Calculations on Ba2Ir12Si7 [P-6] with r2SCAN yield a reflectance (450 nm) of 50 %, a reflectance (550 nm) of 49 %, a reflectance (633 nm) of 54 % and a reflectance (650 nm) of 54 %. With r2SCAN, we obtain for ScCuZn4 [Pmma] a mean Bader basin volume (Sc) of 12.1 Å³, a mean Bader basin volume (Cu) of 15.0 Å³ and a mean Bader basin volume (Zn) of 16.1 Å³. Calculations on C6H11NO4 [C2] with r²SCAN+rVV10 yield a distance to the next valence band of 0.07 eV. Calculations on Pd3Pt3Cu2 [Pmmm] with r2SCAN yield a shear modulus of 63.5 GPa, a Young's modulus of 173 GPa, a Poisson ratio of 0.36, a density of 15 g/cm³, a hydrostatic bulk modulus of 211 GPa and a universal anisotropy index of 0.87.